Calculated properties

| crystal | symmetry | theory | result |
|---|---|---|---|
| AgIn2S3Cl | No. 166 | DD-r2SCANH with spin-orbit coupling | excess of the least direct gap over the band gap by DD-r2SCANH 0.00 eV |
| Rb4KAu5 | I4/m | PBE | formation energy -0.25 eV/atom |